Computed values

Within DFT (r2SCAN), the (110) surface of ScP5 (P21/m) is found to have an E_surf of 0.69 J/m^2.

Hf2Y2N3(001) surface (No. 12) was studied in DFT (r2SCAN), where its electron work function equals 3.75 eV.

Sc6As2S (C2/m) was studied in DFT (r2SCAN), where its D_calc equals 4.10 g/cm3, its energy relative to competing phases equals 3 meV per atom, its atomization energy per atom equals 4.86 eV per atom and its Fermi-level density of states equals 0.61 per eV per atom.

Ga in an interstitial position in MgAg2GeO4 (No. 82) was studied in r2SCAN, against HSE06's band edges, where its trap depth of the deepest defect level, relative to the nearest band edge equals 0.71 eV.